Calculations on SrCaGe (P-62m) with r2SCAN with spin–orbit coupling yield a valence spin splitting of 0.00 meV and a conduction spin splitting of 0.00 meV. Calculations on cubic GdBe$_{13}$ (#226) with r²SCAN yield a formation energy of -0.2 eV/atom.